We ran DFT (PBEsol) on an atomically thin sheet of VMoO5 (vanadyl molybdate) (in-plane uniaxial ε = +2%, ⊥ shortest lattice translation) and found that its density of states within about 0.2 eV of the Fermi level is 0.221 states/eV per atom, its spin polarisation near the Fermi level is 25.90 %, its energy relative to the unstrained cell is 1.849 meV/atom and its uniaxial stress, positive in tension is 1.085 N/m.
We ran rSCAN on Heusler LiIrGa2 ((001) biaxial strain, ε = +1.5%) and found that its density of states within about 0.2 eV of the Fermi level is 0.358 states/eV per atom and its mean Fermi velocity is 8.630 10⁵ m/s.
When hexagonal MgZn (space group P-6m2) (+1.5% biaxial strain in (0001), no Poisson relaxation) is calculated with DFT-LDA, the density of states within about 0.2 eV of the Fermi level is 0.305 states/eV per atom, the mean Fermi velocity is 11.18 10⁵ m/s, the energy relative to the unstrained cell is 2.831 meV/atom and the mean in-plane stress, positive in tension is 1.720 GPa.
We ran DFT (PBE) on In3La (space group P4/mmm) (on the lattice of Li3La) (remark: doubtful) and found that its density of states within about 0.2 eV of the Fermi level is 0.683 states/eV per atom and its mean Fermi velocity is 5.149 10⁵ m/s.
We ran DFT (PBEsol) on MnFeTi2O6 (space group R3) (remark: not the ground state) and found that its density of states within about 0.2 eV of the Fermi level is 0.604 states/eV per atom, its spin polarisation near the Fermi level is -62.52 % and its largest spin moment on one atom is 4.264 μB.
We ran r2SCAN+rVV10 on Ti2ZnSn (space group Pmmm) (at 1.5 GPa) and found that its density of states within about 0.2 eV of the Fermi level is 0.660 states/eV per atom and its mean Fermi velocity is 3.626 10⁵ m/s.
We ran DFT-LDA on trigonal Ge2SbGaTe5 (space group P3m1) (+1.5% biaxial strain in (0001), no Poisson relaxation) and found that its density of states within about 0.2 eV of the Fermi level is 0.275 states/eV per atom.
We ran r2SCAN meta-GGA on HfTaSiO6 (space group Imm2) and found that its density of states within about 0.2 eV of the Fermi level is 0.119 states/eV per atom.
We ran DFT (PBEsol) on orthorhombic FeRhPtAl (space group Pmmm) (under 4.5 GPa pressure) and found that its density of states within about 0.2 eV of the Fermi level is 0.822 states/eV per atom, its mean Fermi velocity is 2.875 10⁵ m/s, its spin polarisation near the Fermi level is -67.23 % and its largest spin moment on one atom is 2.958 μB.
We ran r2SCAN meta-GGA on trigonal TaNb2N3 (space group P-3m1) and found that its density of states within about 0.2 eV of the Fermi level is 0.404 states/eV per atom.
We ran LDA (VWN) on tetragonal AgNi (space group P4/mmm) (uniaxially strained by +2.4% along [001]) and found that its density of states within about 0.2 eV of the Fermi level is 1.486 states/eV per atom, its mean Fermi velocity is 2.522 10⁵ m/s, its spin polarisation near the Fermi level is -45.86 % and its largest spin moment on one atom is 0.238 μB.
We ran DFT (PBEsol) on rhombohedral MnRu3 (space group R-3m) (cell parameters taken from MnFe3) and found that its density of states within about 0.2 eV of the Fermi level is 1.444 states/eV per atom, its mean Fermi velocity is 3.611 10⁵ m/s, its spin polarisation near the Fermi level is 15.41 % and its largest spin moment on one atom is 1.421 μB.
When tetragonal SrAl4 (space group I4/mmm) ((110) biaxial strain, ε = +1.5%) is calculated with PW91, the density of states within about 0.2 eV of the Fermi level is 0.267 states/eV per atom, the energy relative to the unstrained cell is 3.631 meV/atom and the mean in-plane stress, positive in tension is 1.679 GPa.
When tetragonal Pt5HgP (space group P4/mmm) ((001) biaxial strain, ε = +1.2%) is calculated with optB88-vdW, the density of states within about 0.2 eV of the Fermi level is 0.514 states/eV per atom.
We ran vdW-DF-C09 on hexagonal CaAgGe (space group P-62m) ((0001) biaxial strain, ε = +0.5%) and found that its density of states within about 0.2 eV of the Fermi level is 0.534 states/eV per atom, its energy relative to the unstrained cell is 0.552 meV/atom and its mean in-plane stress, positive in tension is 0.582 GPa.
We ran DFT (PBE) on rhombohedral Sn6Ge3Si (space group R3m) ((0001) biaxial strain, ε = -0.8%) and found that its density of states within about 0.2 eV of the Fermi level is 0.153 states/eV per atom, its energy relative to the unstrained cell is 1.257 meV/atom and its mean in-plane stress, positive in tension is -0.735 GPa.